trigonal Mo2V2S7Se (P3m1), Cr_Mo center (site 1 of 2), 1 out of 6 / rVV10 / density of electronic states g(E) within roughly 0.4 eV on either side of the Fermi level 0.255 states/eV per atom / spin polarisation near the Fermi level -32.21 % / M_tot per cell 5.152 μB / maximum site-projected spin moment 0.779 μB
tetragonal Ba2Ir2SnSi (P4mm), V_Ir× center, 24 atoms per supercell, pure elements as reference / HSE (remark: doubtful: it includes the strain energy of another functional's geometry) / defect formation energy 1.36 eV
orthorhombic divanadium phosphide (Pnma), Hf_V center (13-fold site), 1 out of 16 / rMS-RPBEl (remark: doubtful: it includes the strain energy of another functional's geometry) / substitution energy -0.56 eV
monoclinic Mg2Zn6S7Se (Cm), In_Zn center (site 1 of 6), 1 out of 12 / r²SCAN / lattice constant a 26.36 Å / unit-cell parameter b 3.926 Å / cell length c 6.816 Å / average bond length at the dopant site (4 nearest neighbors) 2.619 Å / change in cell volume per atom 2.791 %
monoclinic Ba2Nb2O7 (C2/m) / r²SCAN / formation energy from the elements -3.08 eV atom⁻¹
tetragonal Ru2CuAl3 (P4/mmm) / PET-MAD-S 1.6 (machine-learned potential) / lowest optical phonon frequency at Γ (imaginary shown as negative) 120.5 cm⁻¹
rhombohedral titanium(II) chloride (R3m), 2D form, thickness of 2 layers / r²SCAN+rVV10 / electron affinity (EA) 3.42 eV
tetragonal MgCdHg2Se4 (I-42m), Tl_Cd center, 1 out of 4 / rev-vdW-DF2 (remark: doubtful: it includes the strain energy of another functional's geometry) / substitution energy 1.09 eV
trigonal Nb4CoNi7 (P-3m1) / GGA-PBEsol / computed bandgap energy 0.00 eV
orthorhombic IrIn3 (Pnma), (010) surface, 4.2 Å thin film / r²SCAN / density of electronic states g(E) within roughly 0.2 eV on either side of the Fermi level 0.720 states/eV per atom
rhombohedral Sc2PBi (R3m), Bi_i× center, 28 atoms per supercell, pure elements as reference / GGA-PBEsol / defect formation energy 1.38 eV
tetragonal RhCu2In (P4/mmm), Ge_In center, 1 out of 8 / GGA-PBEsol / substitution energy -0.25 eV
monoclinic Co6Hf2ZrSi6 (C2/m), Co_Si× center (site 1 of 3), 30 atoms/cell / HSE / density of electronic states g(E) within roughly 0.4 eV on either side of the Fermi level 0.311 states/eV per atom
hexagonal ScAgSn (P-6m2), (11-20) surface, 7.0 Å thin film / r²SCAN / γ_surf 1.11 J/m²
rhombohedral Mn2Fe2Co (R-3m), (10-11) surface, 6.3 Å thin film / GGA-PBEsol (remark: doubtful) / vacuum work function 4.48 eV
monoclinic ZrNbTe4 (C2/m), 2D form, thickness of 2 layers / rVV10 / density of electronic states g(E) within roughly 0.2 eV on either side of the Fermi level 0.622 states/eV per atom
orthorhombic TaWSi (Ima2), (010) surface, 9.0 Å thin film / r²SCAN / γ_surf 3.21 J/m²
hexagonal Zr2InN (P63/mmc), P_N center, doped with 25% phosphorus / GGA-PBEsol / density of electronic states g(E) within roughly 0.4 eV on either side of the Fermi level 0.431 states/eV per atom
tetragonal SrNi4P2 (P42/mnm), (001) surface, 5.2 Å thin film / vdW-DF-cx (remark: doubtful: it includes the strain energy of another functional's geometry) / γ_surf 1.85 J/m²
cubic NbSi (P213), (001) surface, 10.0 Å thin film / r²SCAN / average nearest-neighbor distance 2.594 Å / slab thickness between the outermost nuclei 8.188 Å / shortest nearest-neighbor distance 2.566 Å
CoCuAl3 (R3m), (11-20) surface, 4.1 Å film / GGA-PBEsol / γ_surf 1.43 J/m²
kesterite-type copper zinc tin selenide, Sc_Cu center (site 1 of 2), 1 out of 10 / HSE (remark: doubtful: it includes the strain energy of another functional's geometry) / substitution energy -0.88 eV
NaZnSO4F (C2/c) / HSE / lattice constant a 6.712 Å / unit-cell parameter b 8.636 Å / cell length c 7.160 Å
B2 MnPd, Pt_Pd center, 1 out of 16 / PBEsol+DMFT / largest lasting magnetic moment of any d shell in the paramagnetic regime 3.917 μB / instantaneous d-shell moment (maximum over sites) 4.002 μB
orthorhombic CsAlH2 (Cmcm) / PET-OMat-S+D3(BJ) (machine-learned potential) / atomic volume 23.1 A^3/atom
Sc2SeS (P63/mmc) / r²SCAN / density of electronic states g(E) within roughly 0.4 eV on either side of the Fermi level 0.404 states/eV per atom
monoclinic AgZnInSe3 (Cm) / GGA-PBEsol (remark: without LO-TO splitting) / highest phonon wavenumber at q = 0 (without LO–TO splitting) 227 cm⁻¹
In8Te4Se3S (P3m1), neutral S interstitial, 48-atom cell, from the pure elements / rVV10 / defect formation energy -0.17 eV
trigonal CoAuAgSn2 (P3m1), (11-20) surface, 8.7 Å thin film / DFT-LDA (remark: doubtful: the cells may differ in a second way, such as a distortion that only some of them made, so their differences needn't come from the stated change) / vacuum work function 4.35 eV
cubic MgY2Ag (Fm-3m), Pt_Ag center, 1 out of 8 / rVV10 / density of electronic states g(E) within roughly 0.4 eV on either side of the Fermi level 1.010 states/eV per atom
rhombohedral ordered InP0.25As0.75 (R-3m), (10-10) surface, 3.4 Å thin film / GGA-PBEsol / γ_surf 0.58 J/m²
monoclinic Ta2S3 (P21/m) / r²SCAN / density of electronic states g(E) within roughly 0.2 eV on either side of the Fermi level 0.441 states/eV per atom